First-principles data

At the GGA-PBE level, CoPtCu (I4mm) (on the lattice of CoNiCu) shows a mean distance to the nearest neighbour of 2.455 Å and a mean distance from the Pt site to its 12 nearest neighbours of 2.546 Å.
According to GGA-PBE, a free-standing 2D crystal of titanium disulfide has a mean distance to the nearest neighbour of 2.431 Å, a height between the outermost atoms of 2.838 Å, a lattice constant a of 3.419 Å and a mean distance from the Ti site to its 6 nearest neighbours of 2.431 Å.